Calculated properties

Formula & Space group & Functional & Result \\
\hline
MgCu2-type Ni₂Sc & - & r2SCAN & C11 221 GPa; C12 123 GPa; C44 83.3 GPa \\
potassium sodium cadmium bromide K₃Na₃CdBr₈ & R3̄m, #166 & r2SCAN+rVV10 & K 3p orbital occupancy per atom 6.0; centre of gravity of the occupied K 3p states with respect to the top of the valence band -11.66 eV; Cd 4d orbital occupancy per atom 10; centre of gravity of the occupied Cd 4d states with respect to the top of the valence band -6.66 eV; Br 4p orbital occupancy per atom 5.7; centre of gravity of the occupied Br 4p states with respect to the top of the valence band -0.86 eV \\
K2Ce(PO4)2 & I41/amd & r2SCAN & formation enthalpy -2.79 eV per atom \\
Sc3Mo2Si3 & P63/mcm & r2SCAN & Sc 3d projected DOS at the Fermi level (states/eV per Sc atom) 0.55; Mo 4d projected DOS at the Fermi level (states/eV per Mo atom) 0.69; Si 3p projected DOS at the Fermi level (states/eV per Si atom) 0.10 \\